Calculated properties

formula & space group & system & method & remark & result \\
\hline
polar orthorhombic HfO$_{2}$ & Pca2$_{1}$, no. 29 & substitutional yttrium impurity at the hafnium site & r2SCAN & - & transition level ε(0/−) measured from the VBM 0.01 eV \\
ordered AgIn$_{0.5}$Al$_{0.5}$O$_{2}$ & P$\bar{3}$m1, no. 164 & substitutional nitrogen impurity at the oxygen site, 2d (1/3, 2/3, z) with z = 0.09 & HSE06 & further charges may be stable & transition level ε(0/−) measured from the VBM 0.93 eV; transition level ε(0/−) measured down from the CBM 1.12 eV \\
Hf$_{3}$GeO$_{8}$ & P$\bar{4}$3m, no. 215 & substitutional niobium impurity at the hafnium site & r2SCAN with HSE06 band edges & - & transition level ε(+/0) measured from the VBM 3.27 eV; transition level ε(+/0) measured down from the CBM 2.84 eV; transition level ε(0/−) measured from the VBM 4.91 eV; transition level ε(0/−) measured down from the CBM 1.19 eV \\
ordered Ba$_{0.5}$Ca$_{0.5}$O & Pnma, no. 62 & barium vacancy & r2SCAN with HSE06 band edges & further charges may be stable & transition level ε(2+/−) measured from the VBM 0.13 eV; transition level ε(2+/−) measured down from the CBM 4.14 eV; transition level ε(−/2−) measured from the VBM 1.03 eV; transition level ε(−/2−) measured down from the CBM 3.24 eV \\
MgTe2O5 & Pbcn & Mg vacancy & r2SCAN with HSE06 band edges & - & transition level ε(0/−) measured from the VBM 0.05 eV; transition level ε(0/−) measured down from the CBM 3.32 eV; transition level ε(−/2−) measured from the VBM 0.19 eV; transition level ε(−/2−) measured down from the CBM 3.18 eV \\
Ag$_{2}$BeSiS$_{4}$ & I$\bar{4}$, no. 82 & substitutional strontium impurity at the silver site, direct coordinates 0 0.5 0.25, Wyckoff symbol 2c & HSE06 & - & transition level ε(+/−) measured from the VBM 3.00 eV; transition level ε(+/−) measured down from the CBM 0.39 eV \\
ordered Cd$_{0.2}$Zn$_{0.8}$Te$_{0.8}$S$_{0.2}$ & Imm2, no. 44 & substitutional cerium impurity at the cadmium site & r2SCAN+rVV10 with HSE06 band edges & further charges may be stable & transition level ε(+/0) measured from the VBM 1.79 eV; transition level ε(+/0) measured down from the CBM 0.23 eV \\
MgCdSn2As4 & I-4 & C on As's site & DD-RSH-CAM & - & transition level ε(0/−) measured from the VBM 0.02 eV; transition level ε(0/−) measured down from the CBM 0.93 eV \\